Calculated properties

crystal, symmetry, case, theory, result
Na2Li2ZrO4, C2/m, "neutral Li vacancy, 27-atom cell", SCAN+rVV10, total magnetization of the cell 1 Bohr magnetons; largest on-site spin moment 0.192 Bohr magnetons
Pd₁₃Pt₃, "Amm2, No. 38", -, DFT-HSE06, density of states within about 0.4 eV of the Fermi energy 1.256 states/eV per atom
B₂CaGeO₆, "R-3, No. 148", "point defect Cr_Ge, 1 out of 4", DFT-HSE06, cell parameter a 4.709 angstrom; lattice parameter c 15.69 angstrom; average distance from the dopant site to its 6 nearest neighbors 1.904 angstrom; per-atom volume change ΔV/V_0 0.147 %
CCaLa₂Sn, "Cmmm, No. 65", -, DFT-r2SCAN, cell parameter a 7.356 angstrom; unit cell dimension b 7.358 angstrom; lattice parameter c 5.061 angstrom; theoretical density 5.438 g/cm3; ⟨d_NN⟩ 2.779 angstrom; average bond length from C to its 6 closest atoms 2.578 angstrom